Computed values

Q: What does r2SCAN meta-GGA give for SnNb₂Ta [Ama2, no. 40]?
A: The mean ε2 over 800–2500 nm (interband only, no Drude term) is 40.

Task: estimate the r²SCAN+rVV10 result for Nb₃MnSe₈ [P-6m2, no. 187].
Answer: average Bader volume per Mn atom 10.7 Å³, average Bader volume per Nb atom 13.9 Å³ and average Bader volume per Se atom 26.4 Å³

Task: estimate the r2SCAN meta-GGA result for YSeS [P21/c].
Answer: K_0 78 GPa

Task: estimate the r²SCAN+U result for Co₃Li₅O₈ [P1, no. 1].
Answer: convex hull distance ΔE_hull 7 meV/atom and mass density 4.44 g/cm^3

Q: What does HSE06 hybrid DFT give for PaMo5O16 [P2]?
A: The magnitude of the largest Mo magnetic moment within atomic spheres is 0.42 μ_B.

Q: What does r2SCAN meta-GGA give for Ag₁₇Ca₂ [R-3m, no. 166]?
A: The average Bader volume per Ca atom is 15.6 Å³ and the average Bader volume per Ag atom is 20.0 Å³.

Q: What does r2SCAN meta-GGA give for Nb₂Sr₃O₈ [R-3m, no. 166]?
A: The energy offset between the first and second valence bands is 0.02 eV.

Q: What does r²SCAN+rVV10 give for AgY₂Se [R-3m, no. 166]?
A: The L* value is 64, the a* (CIELAB colour) is -4, the CIELAB yellow-blue coordinate b* is -2 and the chroma (C*_ab) is 5.

Task: estimate the r²SCAN+rVV10 result for Pu₂YRb₃S₆ [C2/m, no. 12].
Answer: magnitude of m_s(Pu) with SOC 4.55 μ_B

Q: What does r²SCAN shifted to the HSE06 gap give for Rb₃AgP₂O₈ [P-1, no. 2]?
A: The n_∞ is 1.89, the ε_∞ is 3.58, the real refractive index (589 nm) is 2.37, the Δn (long-wavelength limit) is 0.590, the birefringence value (Δn) at λ = 589 nm is 1.393 and the direct absorption edge (α = 1 μm⁻¹) is 2.26 eV.

Q: What does r2SCAN meta-GGA give for AgBaO₂ [P4/mmm, no. 123]?
A: The electric field gradient V_zz at O is 16.7 ×10²¹ V/m², the η of the EFG at O is 0.19, the absolute value of eQV_zz/h at the oxygen nucleus is 10.3 MHz and the max. NQR freq. (O) is 3.08 MHz.

Q: What does r2SCAN meta-GGA give for SrKF₃ [Pnma, no. 62]?
A: The electron DOS effective mass is 0.56 m₀, the effective density of states in the conduction band at 300 K is 1.1e+19 cm⁻³, the CB1–CB2 separation is 1.69 eV, the valence-band hole effective mass is 21 m₀, the hole density-of-states effective mass is 38 m₀ and the effective density of states in the valence band at 300 K is 5.8e+21 cm⁻³.